polar orthorhombic ZrO$_2$ (space group Pca2_1) with 6.25% of the cations replaced by In and 6.25% by Ta (fully relaxed at zero stress, one Zr$_{28}$In$_2$Ta$_2$O$_{64}$ special quasirandom structure, uniform switching path that exchanges the polar and spacer layers) was studied in r2SCAN+rVV10 (remark: not checked against measurements), where its total energy change on polarization reversal with the dopant configuration frozen equals 1.2 meV per formula unit and its half the switched polarization along c equals 53.5 μC/cm2.